DFT results

## Al3AsPSb [C2221]
GGA-PBEsol results
E$_{form}$: -0.33 eV atom⁻¹